PET-MAD-S 1.6 (machine-learned potential) run on Sn5Sr in Immm finished: formation energy = -0.2 eV per atom
r2SCAN run on CoP2SrV in I-4m2, Mn-for-Co substitution (Mn_{Co}), 1 of 5 replaced finished: density of states within about 0.4 eV of the Fermi level = 0.591 states/eV per atom, spin polarisation near the Fermi level = -6.60 %, net spin moment of the cell = 12.97 μB, largest spin moment on one atom = 3.208 μB
PBEsol run on BaS3Sn in Pnma, (001) facet, film thickness 7.3 Å finished: surface energy = 0.6 J/m²
PBEsol run on CsRb4Br5 in Immm, K substituting for Rb (site 2 of 2), 1 in 12 finished: substitution energy = 0.1 eV
HSE06 run on Cu5PtZn6 in Immm, (001) facet, film thickness 5.7 Å finished: calculated band gap = 0.0 eV
r2SCAN+rVV10 run on Ir2NiRu3 in P3m1, (11-20) facet, film thickness 6.7 Å finished: work function = 4.7 eV
optB88-vdW run on La2PoH4 in R-3m finished: calculated widest gap near the Fermi level = 1.543 eV, calculated gap between filled and empty levels = 1.543 eV
vdW-DF2 run on BInNP in Cm, (010) facet, film thickness 6.0 Å finished: electron affinity = 4.5 eV